DFT results

red bronze KMo3O9 was studied in SCAN, where its formation energy equals -2.17 eV/atom.
Within PBEsol, gahnite (zinc aluminate) is found to have a formation energy of -2.70 eV/atom. When it is measured, the formation enthalpy is -493.6 kcal/mol (gahnite, 298 K).
Cu2CdSiS4 (space group Pmn21) was studied in PBE, where its formation energy equals -0.52 eV/atom.
VCo3 (space group P63/mmc) was studied in MACE-MPA-0 (a learned potential that was trained on PBE), at its own relaxed structure and not DFT's, where its formation energy equals -0.17 eV/atom.